PBEsol run on C54 TiSi2, under 2 GPa pressure finished: longest Ti–neighbour distance in the first coordination sphere = 2.738 Å, volume change = -1.271 %